## reaction MoH2(cyclo[CCHCHCHCH])(Cp)* → MoH2(Cp)* + cyclo[CCHCHCHCH]* on Mo/Si-terminated tetragonal MoSi2(110)
harmonic transition-state theory on rev-vdW-DF2 results
remark: this method missed its lab check on barriers; an adsorbate's ring lies on the surface, and has nearly left its metal
log10 of the forward rate constant in s⁻¹ (200 °C): -4.2
log10 of the forward rate constant in s⁻¹ (300 °C): -1.1
log10 of the forward rate constant in s⁻¹ (400 °C): 1.1

## In₂O₃ (amorphous), O atom (bonded to 3 In at 2.09 to 2.17 Å), no defects, quench #5
HSE06 on r2SCAN geometries results
remark: such values missed their lab check; a learned potential made the glass
quadrupole coupling C_Q of ¹⁷O: 4.23 MHz

## additional C atom in a-Ti₃₅Al₁₅N₅₀, single cell, highest saddle of the easiest percolating path, neighbours N 1.90, Ti 1.94, Ti 2.15, Ti 2.19 Å, no ZPE
RPBE on rescaled r2SCAN geometries results
remark: not checked against measurements; the glass itself settled at a site, which makes this unsure; for H in metallic glasses such barriers are mostly above the measured ones; a learned potential made the glass
activation energy of diffusion: 3.07 eV

## the reaction Rh(cyclo[CCHCHCHCH])(CO)2* → Rh(CO)2* + cyclo[CCHCHCHCH]* on Rh(100)
r2SCAN+rVV10//rev-vdW-DF2 results
remark: the same calculation in rev-vdW-DF2 missed its lab check; an adsorbate's ring lies on the surface, and has nearly left its metal
activation barrier from the adsorbed reactant: 0.70 eV